Computed values

Formula	Space group	Case	Method	Lattice constant a [Å]	Lattice constant b [Å]	Lattice constant c [Å]	Density [g/cm³]	Mean distance to the nearest neighbour [Å]	Shortest distance from Cu to its first shell of neighbours [Å]
BaCu2Bi4	Cmmm	+0.8% biaxial strain in the (010) plane	r2SCAN+D3(BJ)	4.655	18.09	4.686	9.262	2.857	2.548